First-principles data

hexagonal yttrium tin arsenide (Y10Sn3As3) (P-62m, no. 189), neutral O interstitial, 32-atom cell, from the pure elements; DFT (r2SCAN); ΔEf -5.89 eV
trigonal AlMoCN (P3m1, no. 156), neutral Mo-on-Al antisite defect, 36-atom cell, from the pure elements; MACE-MPA-0 (machine-learned potential); ΔEf 2.21 eV
rhombohedral Ba6RhPd2Au intermetallic (R3, no. 146), neutral N interstitial, 30-atom cell, from the pure elements; hybrid DFT (HSE06) (remark: doubtful: it includes the strain energy of another functional's geometry); ΔEf -0.26 eV
Ga3Al4P4As3 (R3m), neutral As-on-Ga antisite (site 1 of 3), 42-atom cell, from the pure elements; DFT (PBEsol); ΔEf 2.23 eV
cubic Na3AuIn2 intermetallic (Fd-3m, no. 227), neutral In interstitial, 24-atom cell, from the pure elements; DFT (LDA) (remark: doubtful: it includes the strain energy of another functional's geometry); ΔEf 0.29 eV
rhombohedral K4RuN6O12 (R-3, no. 148), neutral O vacancy defect (4-fold site), 46-atom cell, from the pure elements; r2SCAN+D3(BJ); ΔEf 2.49 eV
VZn2Ga (P4/mmm), neutral V vacancy, 32-atom cell, from the pure elements; DFT (PBEsol); ΔEf 0.89 eV
tetragonal MgPd4In3 intermetallic (I4/mmm, no. 139), neutral Pd-on-Mg antisite defect, 32-atom cell, from the pure elements; MACE-MPA-0 (machine-learned potential); ΔEf 0.85 eV